Simulation summary

Formula & Symmetry & Case & Method & Result \\
\hline
ZrNb$_{2}$C$_{3}$ & I4/mmm & spin-orbit: if heavy & isotropic Eliashberg theory in r2SCAN & isotropic Migdal–Eliashberg critical temperature 14.3 K \\
TlBi & P2$_{1}$/m & spin-orbit: if heavy & Eliashberg theory (on r2SCAN's linear response, with PBEsol's spin-orbit correction) & isotropic Migdal–Eliashberg critical temperature 5.3 K; T$_{c}$ (anisotropic Eliashberg, r2SCAN, any SOC correction included) 5.5 K; electron-phonon coupling constant λ 1.94; α²F-weighted log-average phonon energy from r2SCAN, including any correction for SOC 3.1 meV; electronic heat capacity coefficient calculated with r2SCAN, after any correction for spin-orbit interaction 5.73 mJ/(mol K²); intrinsic London penetration depth from r²SCAN, with any correction for spin-orbit coupling 90 nm \\
Sc3AlB & Pm-3m & spin-orbit: if heavy & isotropic Eliashberg theory in r2SCAN & isotropic Migdal–Eliashberg critical temperature 7.8 K \\
Zr$_{2}$Nb$_{4}$In & Cmmm & - & isotropic Eliashberg theory in r2SCAN & isotropic Migdal–Eliashberg critical temperature 16.2 K \\